Simulation summary

## BaMoF6 (space group R-3)
r2SCAN+U results
average volume per atom: 17.7 Å³/atom

## AlCo2GaRh4 (space group #123)
r²SCAN results
nearest-neighbour bond length d(Co–Rh): 2.56 Å
nearest-neighbour bond length d(Rh–Al): 2.56 Å
nearest-neighbour bond length d(Rh–Ga): 2.58 Å

## Ca3Rh4Sb4 (space group #71)
r²SCAN results
interband imaginary permittivity ε″ at 3 eV: 9.3
interband imaginary permittivity ε″ at 5 eV: 6.3

## AuKS3 (space group #15)
r2SCAN+rVV10 results
electron density-of-states effective mass: 2.7 m₀
conduction-band effective DOS at 300 K: 1.1e+20 cm⁻³
energy separation between the two lowest conduction bands: 0.43 eV
effective mass of a hole (m*h): 1.7 m₀
valence-band density-of-states effective mass: 3.7 m₀
effective density of states for holes at T = 300 K: 1.8e+20 cm⁻³